DFT results

With DFT (r2SCAN), we obtain for PbUV2O9 in P2_1/c a hole mass 6° off the a-axis of 2.5 m0, an effective mass of holes in the b direction of 3.5 m0 and a hole effective mass at 6 degrees from the direction perpendicular to the ab plane of 3.8 m0. Calculations on C21H44LiN3Si2 in P1 with r2SCAN+rVV10 yield a hole effective mass at 14° from [111] of 27 m0.